Calculated properties

1. SnZrCl6 (R-3), +1.6% uniaxial strain along [0001], other dimensions held: HSE06 mean nearest-neighbour distance 2.523 Å, shortest Zr–X distance (X in the first shell) 2.474 Å, longest center-to-vertex distance in the Zr coordination polyhedron 2.474 Å
2. cubic hafnium(IV) nitride, +3% uniaxial strain along [110], other dimensions held: HSE06 mean nearest-neighbour distance 2.177 Å, shortest Hf–X distance (X in the first shell) 2.171 Å, longest center-to-vertex distance in the Hf coordination polyhedron 2.623 Å
3. CaHN (Pnma), on the lattice of SrHN: r2SCAN mean nearest-neighbour distance 1.483 Å, average Ca-site bond length (8 nearest neighbors) 2.694 Å
4. La2GaSbTe6 (Cm), on the lattice of La2InSbTe6: r2SCAN+D3(BJ) mean nearest-neighbour distance 2.900 Å, average Ga-site bond length (3 nearest neighbors) 2.622 Å
5. Nb2Pt3 (I4/mmm), on the lattice of Hf2Pt3: PBEsol mean nearest-neighbour distance 2.763 Å, average Nb-site bond length (14 nearest neighbors) 3.028 Å
6. O3PdSr (C2/m), on the lattice of BaPdO3: r2SCAN mean nearest-neighbour distance 2.157 Å, average Sr-site bond length (9 nearest neighbors) 2.861 Å
7. LuO8Ta2Y (P2), on the lattice of LaYTa2O8: r2SCAN mean nearest-neighbour distance 1.998 Å, average Lu-site bond length (8 nearest neighbors) 2.447 Å
8. Ba5SSe4 (Immm), +2.4% uniaxial strain along [010], other dimensions held: r2SCAN mean nearest-neighbour distance 3.287 Å, shortest S–X distance (X in the first shell) 3.242 Å, longest center-to-vertex distance in the S coordination polyhedron 3.383 Å
9. CdHgSTe (Cm), +2.4% shear strain between [010] and [001]: r2SCAN mean nearest-neighbour distance 2.618 Å, shortest S–X distance (X in the first shell) 2.530 Å, longest center-to-vertex distance in the S coordination polyhedron 2.646 Å
10. LaCoP (I41md), on the lattice of LaRhP: r2SCAN mean nearest-neighbour distance 2.601 Å, average Co-site bond length (3 nearest neighbors) 2.394 Å
11. Cd2Pb2STe3 (P3m1), on the lattice of Cd2Hg2STe3: r2SCAN mean nearest-neighbour distance 2.727 Å, average Pb-site bond length (4 nearest neighbors) 2.876 Å
12. SrAlF6 (Fm-3m), on the lattice of CaAlF6: r2SCAN mean nearest-neighbour distance 1.817 Å, average Sr-site bond length (6 nearest neighbors) 2.286 Å
13. kesterite CZTSe (I-4), -3% uniaxial strain along [001], other dimensions held: r2SCAN mean nearest-neighbour distance 2.415 Å, shortest Se–X distance (X in the first shell) 2.386 Å, longest center-to-vertex distance in the Se coordination polyhedron 2.565 Å
14. PbRh10Sn (C2/m), +2% uniaxial strain along [100], other dimensions held: r2SCAN mean nearest-neighbour distance 2.709 Å, shortest Rh–X distance (X in the first shell) 2.665 Å, longest center-to-vertex distance in the Rh coordination polyhedron 2.842 Å
15. Be2CuInTe4 (I-42m), on the lattice of Be2CuGaTe4: r2SCAN mean nearest-neighbour distance 2.490 Å, average In-site bond length (4 nearest neighbors) 2.739 Å
16. CaHMgSb (P4/nmm), on the lattice of CaMgBiH: HSE06 mean nearest-neighbour distance 2.654 Å, average Sb-site bond length (4 nearest neighbors) 2.869 Å
17. MgMn3SeSTe2 (Pm), on the lattice of MgCd3SeSTe2: r2SCAN mean nearest-neighbour distance 2.630 Å, average Mn-site bond length (4 nearest neighbors) 2.702 Å
18. C4Hf2NbTi (Pmm2), on the lattice of TiTa2NbC4: r2SCAN mean nearest-neighbour distance 2.192 Å, average Hf-site bond length (6 nearest neighbors) 2.241 Å
19. MoO6RbSe (P312), on the lattice of RbMoTeO6: r2SCAN mean nearest-neighbour distance 2.040 Å, average Se-site bond length (6 nearest neighbors) 1.916 Å
20. AuMoZr2 (P4/mmm), +1.5% shear strain between [100] and [001]: r2SCAN mean nearest-neighbour distance 2.877 Å, shortest Zr–X distance (X in the first shell) 2.846 Å, longest center-to-vertex distance in the Zr coordination polyhedron 3.480 Å
21. strontium triarsenide (C2/m), on the lattice of BaAs3: r2SCAN mean nearest-neighbour distance 2.652 Å, average Sr-site bond length (10 nearest neighbors) 3.486 Å
22. Cd4MgS3Te2 (R3m), on the lattice of MgZn4S3Te2: r2SCAN mean nearest-neighbour distance 2.463 Å, average Cd-site bond length (4 nearest neighbors) 2.480 Å
23. F2TeTh (Pmmn), -2.4% uniaxial strain along [001], other dimensions held: HSE06 mean nearest-neighbour distance 2.630 Å, shortest Te–X distance (X in the first shell) 3.198 Å, longest center-to-vertex distance in the Te coordination polyhedron 3.708 Å
24. Cd2Zn3O5 (Cm), +2.4% uniaxial strain along [100], other dimensions held: HSE06 mean nearest-neighbour distance 2.035 Å, shortest Zn–X distance (X in the first shell) 1.979 Å, longest center-to-vertex distance in the Zn coordination polyhedron 2.018 Å